non-crystalline InGaZnO4 formed by cooling at 270 kelvin per picosecond, In atom (neighbours O at 2.06, 2.15, 2.15, 2.15 and 2.23 Å; nearest metal Zn at 3.01 Å; 2.72 Å from the defect) at interstitial H (charge 0; as H on metal; nearest metals Zn at 1.8 Å, In at 2.1 Å, In at 2.7 Å, Ga at 3.2 Å and In at 3.5 Å); LAK on r2SCAN geometries (remark: a learned potential made the glass; the structure isn't a minimum in HSE06; this form is never the stable one in HSE06); s-orbital spin population in the atom's PAW sphere -0.003 electrons; p-orbital spin population in the atom's PAW sphere -0.004 electrons; n_d↑ − n_d↓ in the atom's PAW sphere 0.000 electrons